Computed values

compound  space group  theory  atomic volume [Å3/atom]
rhombohedral Al$_2$C$_3$Ta$_5$  R$\bar{3}$m  PBE  13.8